DFT results

| Crystal | Case | Theory | Remark | Result |
|---|---|---|---|---|
| the gas-phase dissociative ionization e⁻ + C4F10 → C2F5⁺ + C2F5 + 2 e⁻ | parent molecule: decafluorobutane | B2GP-PLYP-D3(BJ)//ωB97X-D3(BJ) | this method's mean absolute error is over its lab check's limit | thermodynamic threshold (T = 0 K) 12.88 eV |
| an extra Ir atom in amorphous Ru50Ta50 | relaxed from the largest voids, mean over sites | PBEsol on r2SCAN geometries | the same calculation in r2SCAN missed its lab check; a learned potential made the glass; single hops understate the barrier to diffusion | lowest hopping barrier (single jump) 1.03 eV |
| OH-terminated α-cristobalite SiO2(101) bearing 4.9 single Si–OH groups per square nanometer | O atom (in a molecule with no bond to the surface; bonded to H and O; accepting an H bond from O, donating an H bond to O) of intact adsorbed H2O2, surface coverage 0.61 nm⁻² | PBEsol ΔSCF on r2SCAN+rVV10 geometries | its lab check passed, but had no case like this; less sure, as electrons probably drifted into a level that the hole pulls down | E_B(O 1s) (adsorbate-free surface E_vac = 0, calibrated to one experimental line) 540.35 eV; O 1s core-level shift with respect to the substrate line 2.41 eV |
| surface step Si3H8* + Br* ⟶ SiH3SiH2SiH2* + HBr* on TaSi2(10-12) terminated by Si | - | r2SCAN+rVV10//rev-vdW-DF2 | not checked against measurements | ΔE_r (each adsorbed species calculated separately) 0.62 eV |